First-principles data

| crystal | space group | system | theory | remark | result |
|---|---|---|---|---|---|
| KLaS2 | R-3m | - | r2SCAN+rVV10 | - | ΔE$_f$ -2.21 eV atom⁻¹ |
| K$_3$Rh(C$_2$O$_4$)$_2$Cl$_2$·4H$_2$O | C2/m | holes | r2SCAN+SOC | The holes are so heavy that they may hop rather than move in bands, which the calculation assumes | maximum PF/τ at 300 K 2.3 ×10¹⁰ W/(m K² s); maximum PF/τ at 600 K 2.1 ×10¹⁰ W/(m K² s); maximum PF/τ at 900 K 2.6 ×10¹⁰ W/(m K² s) |